{"compound": "amorphous SiO2 with 4.1 OH/nm²", "system": "Mo(CO)6 adsorbed on a full inhibitor layer of (dimethylamino)trimethylsilane (bound by SiMe3(NMe2) + H* → SiC3H9* + C2H7N; 2.8 per nm²), less one molecule per cell,, 1.45 nm² cell, gas at 10 Pa", "method": "transition-state theory on optB88-vdW//r²SCAN+rVV10", "remark": "not checked against measurements; one patch of a glass that a learned potential made; the slab has a lower form; with estimated vibrations", "lg θeq for molecular adsorption at 250 °C, with no reactions considered": -5.7}
{"compound": "a-Si3N4 with 4.3 F/nm² and 4.3 NH/nm²", "system": "(dimethylamino)trimethylsilane adsorbed, 1.16 nm² cell, gas at 10 Pa", "method": "transition-state theory on rev-vdW-DF2//r²SCAN+rVV10", "remark": "not checked against measurements; one patch of a glass that a learned potential made; the slab has a lower form", "lg θeq for molecular adsorption at 250 °C, with no reactions considered": -8.0}
{"compound": "clean (0001) facet of Ru", "system": "bis(ethylcyclopentadienyl)ruthenium adsorbed on a full inhibitor layer of acetic acid (bound by AcOH → C2H3O2* + ½ H2; 7.6 per nm²), less one molecule per cell,, 1.57 nm² cell, gas at 10 Pa", "method": "transition-state theory on rev-vdW-DF2//r²SCAN+rVV10", "remark": "not checked against measurements; with estimated vibrations", "lg θeq for molecular adsorption at 250 °C, with no reactions considered": -10.1}